DFT results

According to r2SCAN+rVV10+SOC, a neutral Cl antisite on the Br site in a sheet of ZrBrCl (calculated in a cell of 36 atoms) (remark: doubtful) has a VBM depth below vacuum of 4.18 eV.
According to MGGAC, the CdZnS2 (100) surface (space group Pmn21) (7.9 Å slab) has an electron affinity (EA) of 3.56 eV.
According to OFR2, Ca2Ag3AlSn4 (space group P-4m2) has a density of electronic states g(E) within roughly 0.4 eV on either side of the Fermi level of 0.224 states/eV per atom.
At the r²SCAN level, a neutral Si-site vacancy (site 2 of 5) in Ge2Si9C (space group Cm) (48-atom simulation cell, with respect to the elemental phases) (remark: doubtful) shows a defect formation enthalpy ΔH_f of 2.61 eV.
According to HSE06, P-site Sb in K4BeP2 (space group R-3m) (1 out of 14) has a theoretical largest E_g near the Fermi energy of 1.788 eV and a theoretical gap between the highest occupied and lowest unoccupied levels of 1.788 eV.
According to BEEF-vdW, Ga-site Cd in Au3Ag3Ga (space group P63/m) (1 out of 4) has a density of electronic states g(E) within roughly 0.4 eV on either side of the Fermi level of 0.294 states/eV per atom.
At the PBEsol level, VPt4 (space group I4/m) (remark: without LO-TO splitting) shows a maximum zone-center phonon frequency (no LO-TO splitting) of 191 1/cm.
At the HSE12s level, the Pd4Au3Sn (100) surface (space group I4/mmm) (6.3 Å slab) (remark: doubtful: it includes the strain energy of another functional's geometry) shows a surface energy σ of 1.09 J/m^2.
At the r2SCAN+D3(BJ) level, Cl-site Br (site 2 of 2) in Ti2HgCl4 (space group C2/m) (12.5% Br doping) (remark: doubtful: the cells may differ in a second way, such as a distortion that only some of them made, so their differences needn't come from the stated change) shows a lattice parameter b of 3.236 Å.
According to PBEsol, Co-site Ir (next to 2 Ag, 8 Co and 2 Cu) in Co6AgCu (space group C2/m) (1 out of 24) has a ΔE_sub of 0.10 eV.
According to M06-HF, Al5Sb3Te3 (space group Pmm2) has a theoretical largest E_g near the Fermi energy of 6.274 eV and a theoretical gap between the highest occupied and lowest unoccupied levels of 6.274 eV.
According to LDA, the RbNaCdO2 (001) surface (space group C2/c) (7.2 Å slab) has a VBM depth below vacuum of 3.92 eV.